Simulation summary

- homogeneous gas-phase silylation step TiCl4 + SiH2Cl2 → Ti(SiHCl2)Cl3 + HCl: transition-state theory with Eckart tunneling on CCSD(T)//ωB97X-D3(BJ) (remark: not checked against measurements; its basis overbinds saddles with such heavy atoms, so the barrier is probably too low) log10 k_HPL at 100 °C (k in cm³/molecule/s) -42.3, log10 k_HPL at 200 °C (k in cm³/molecule/s) -36.3, log10 k_HPL at 300 °C (k in cm³/molecule/s) -32.4, log10 k_HPL at 400 °C (k in cm³/molecule/s) -29.6
- an interstitial O2 molecule in amorphous In-Ga-Zn oxide (In:Ga:Zn = 3:1:2), charge 0, as a triplet O2 molecule, with O bonded to no metal, and O bonded to no metal: r²SCAN (remark: a learned potential made the glass) O–O bond length 1.212 Å, highest harmonic vibrational frequency of the defect atoms (host fixed) 1534 1/cm, average partial charge of that oxygen from Bader analysis -0.07 e
- Me-amd adsorbed on Al/Ni-terminated NiAl(110) precovered with 4.3 CN per nm², 0.94 nm² cell, Me-amd: N,N'-dimethylacetamidinate: rev-vdW-DF2 (remark: the layer rearranges into a higher form than its reference, and a lower one may exist; the search may have missed a lower arrangement of the layer) net Bader charge of the adsorbate -0.81 e, ΔΦ_ads -0.78 eV, highest harmonic vibrational frequency of the adsorbate 3070 1/cm
- atomic Cl adsorbed on amorphous HfO2 with 6.7 F per nm², at an adsorbate coverage of 0.84 per square nanometre: ωB97M-V//r2SCAN+rVV10 (remark: not checked against measurements; one small patch, and a learned potential made the glass; the surface is metastable, as it has a lower form) adsorption energy E_ads (negative = exothermic) -0.92 eV, ΔE_ads relative to ½ Cl2(g) 0.33 eV
- the reaction MoO2(C2H4)I* → MoO2I* + C2H4* on Mo(110): harmonic transition-state theory on rev-vdW-DF2 (remark: this method missed its lab check on barriers) log10 of the forward rate constant in s⁻¹ at 200 °C 5.9, log10 of the forward rate constant in s⁻¹ at 300 °C 7.2, log10 of the forward rate constant in s⁻¹ at 400 °C 8.1
- Ti (P63/mmc), Ag interstitial migration: optB86b-vdW on r2SCAN geometries (remark: not checked against measurements; activation energies built on it missed their lab check) barrier to migration parallel to the (001) plane 0.68 eV, interstitial migration energy E_m along a path that never takes a substitutional site 0.24 eV
- the reaction Ru(cymene)(chd)* → Ru(cyclo[C(C(CH3)2)CHCHC(CH3)CHCH])(chd)* + H* on Ru(0001) precovered with 5.7 NH per nm², 1.59 nm² cell, chd: 1,3-cyclohexadiene, cymene: p-cymene: harmonic transition-state theory on rev-vdW-DF2 (remark: this method missed its lab check on clean surfaces' barriers; the barrier may be too high, as the path starts above the reactants' lowest state; may be too fast, as any rise to the separated fragments isn't counted) log10 of the forward rate constant in s⁻¹ at 200 °C 6.6, log10 of the forward rate constant in s⁻¹ at 300 °C 7.6, log10 of the forward rate constant in s⁻¹ at 400 °C 8.4
- the gas-phase dissociative ionization e⁻ + PH(CF3) → PH⁺ + CF3 + 2 e⁻: r2SCAN-D4//ωB97X-D3(BJ) (remark: not checked against measurements) thermochemical threshold E_th(0 K) 13.08 eV
- H3PO4 attack on a Si(OSiH3)(OH)2-OSiH3 cluster representing SiO2 with Si–O bond rupture in aqueous medium, with 3 extra explicit water molecules and 1 M etchant, via an associative route: ωB97M-V/SMD//B3LYP-D4 (remark: this method missed its lab check; the change with temperature is unreliable) overall free-energy barrier ΔG‡ (80 °C, largest climb from the reactants or any earlier minimum) 82.8 kJ/mol, lg(k/s⁻¹) per bond from Eyring theory at 80 °C and c(etchant) = 1 mol/L 0.6, overall free-energy barrier ΔG‡ (160 °C, largest climb from the reactants or any earlier minimum) 102.1 kJ/mol, lg(k/s⁻¹) per bond from Eyring theory at 160 °C and c(etchant) = 1 mol/L 0.6
- bond-breaking step that turns adsorbed CoH(PF3)3 into adsorbed Co(PF3)3 plus hydrogen adatom on Co/Si-terminated CoSi(100): optB88-vdW//rev-vdW-DF2 (remark: this method puts whole depositions too far uphill) reaction energy E_rxn, non-interacting separate adsorbates 0.04 eV
- gaseous AlMe(acac)⁻, triplet, anion of: (acetylacetonato)(methyl)aluminium: B2GP-PLYP-D3(BJ)//ωB97X-D3(BJ) (remark: the singlet is spin-contaminated, so the true gap is probably about twice this; a ground state's spin is unsure) electronic energy of the singlet state with respect to the triplet state 0.02 eV
- Si substituting for Al at the Σ5 (310)[001] symmetric tilt grain boundary in CsCl-type RuAl, 1.18 solute atoms per nm²: GGA-PBEsol (remark: not checked against measurements) segregation energy at the most favorable site relative to the corresponding bulk RuAl site, negative if segregating -0.27 eV
- freestanding ZrO2 membrane with (111) faces and 5 cation layers, derived from the centrosymmetric Pbcn polymorph, orientation given for a 5.0 × 5.6 × 5.2 Å bulk cell, uncapped film at its equilibrium in-plane lattice constants, areas referred to the as-cut film: PBEsol on r2SCAN+rVV10 geometries (remark: not checked against measurements; the Pbcn crystal isn't quite a minimum; the film left that phase as it relaxed, and what it became depends on the search) slab energy in excess of the bulk crystal divided by the total area of both surfaces 0.509 J/m2, excess energy over the monoclinic bulk crystal (space group P21/c) 312.7 meV per cation, absolute vacuum-level difference between the two surfaces 0.00 eV
- the aqueous cleavage of the Si-O bond of SiF3-OSiH3 (a cluster model of SiO2) by OH⁻, 3 further explicit waters, etchant at 1 mol/L, associative path: ωB97M-V/C-PCM//B3LYP-D4 (remark: this method missed its lab check) G_rel of the reactant complex (RC) at 25 °C, with the infinitely separated reactants set to zero 40.0 kJ/mol, ΔG(INT1, adduct) at 25 °C relative to separated reactants -81.2 kJ/mol, free energy of the second transition state (formation of the Si–O bond) relative to the isolated reactants at 25 °C -56.9 kJ/mol, ΔG(IM2) relative to isolated reactants (adduct, T = 25 °C) -56.1 kJ/mol, Gibbs free energy of TS3 (2 H transfers) relative to the separated reactants at 25 °C -15.3 kJ/mol, Gibbs free energy of the third intermediate (adduct) relative to the separated reactants at 25 °C -36.5 kJ/mol
- the reaction CuI* + Al* → AlI* + Cu* on Cu(111): harmonic transition-state theory on r2SCAN+rVV10//rev-vdW-DF2 (remark: the same calculation in rev-vdW-DF2 missed its lab check on barriers; close to its periodic image, so may depend on the cell's size) log10 of the backward rate constant in site⁻¹ s⁻¹ at 300 °C and unit coverages 12.4
- Ge, vacancy, at the measured lattice, charge -1, spin 1/2, about Cs symmetry, nucleus: Ge with 3 Ge at 2.51 to 2.53 Å, 3.35 Å from the atom with the most spin: r2SCAN on HSE06 geometries (remark: probably depends on the cell's size; sensitive to the k-mesh; rough, as it's sensitive to the k-mesh; the isotropic part lacks core polarization) isotropic hyperfine coupling A_iso of the ⁷³Ge nucleus -18.7 MHz, ⁷³Ge axial hyperfine parameter b (defined by A∥ = a + 2b) 0.53 MHz
- antipolar orthorhombic (Pbca) ZrO2 with Ge on 3.12% of the cation sites and uncompensated vacancies on 3.12% of the O sites, stress-free, one quasi-random Zr31GeO62 cell: HSE06 on r2SCAN+rVV10 geometries (remark: not checked against measurements) energy relative to the polar orthorhombic Pca2_1 phase 6.5 meV per formula unit
- gas-phase reaction Ti(NMe2)3(StBu) → Ti(NMe2)3 + StBu: a collision-limit estimate on CCSD(T)//PBE0-D3(BJ) (remark: not checked against measurements) upper bound on log10(k∞/s⁻¹) at 200 °C -18.8, upper bound on log10(k∞/s⁻¹) at 300 °C -12.0, upper bound on log10(k∞/s⁻¹) at 400 °C -7.3
- amorphous Al2O3 with 7.2 OH per nm², reaction OctSH → C8H17S* + H* (by S-H scission; OctSH = 1-octanethiol), 2.22 nm² cell: ωB97M-V//r2SCAN+rVV10 (remark: not checked against measurements; one patch of a glass that a learned potential made; the slab has a lower form) energy change of reaction from isolated reactants to adsorbed products -0.74 eV
- D022 TaPd3 (I4/mmm): r2SCAN + SOC (remark: not checked against measurements) squared Drude plasma frequency (ħω_p)² along a 22.3 eV², squared Drude plasma frequency (ħω_p)² along c 15.4 eV²
- gaseous LaCl3(AsH3), name: (arsine)trichlorolanthanum: ωB97M-V//ωB97X-D3(BJ) Cl 3p character of the orbital vacated on vertical ionization 73 %, As 4p character of the orbital vacated on vertical ionization 16 %, RMS radius of the orbital vacated by vertical ionization 2.7 Å
- ZnInGaO4 (R3m), Ga-site Pb, using elemental reference phases for the atomic chemical potentials: r2SCAN with HSE06 band edges (remark: not checked against measurements) energy of defect formation with the Fermi level at the gap centre 3.25 eV, energetically most favorable charge state, Fermi level halfway between VBM and CBM 1 e
- YNi2Ge2 (I4/mmm): GGA-PBEsol (remark: not checked against measurements) squared Drude plasma frequency (ħω_p)² along a 18.7 eV², squared Drude plasma frequency (ħω_p)² along c 32.0 eV²
- SiH4 + bare rutile SnO2(110) system, associative (non-dissociative) adsorption at 0.78 nm⁻²: r2SCAN+rVV10 (remark: at best metastable, as a reacted form is lower in r2SCAN+rVV10) shortest H_ads–Sn_surf bond distance 2.08 Å, largest adsorption-induced change in Si-H bond length 0.048 Å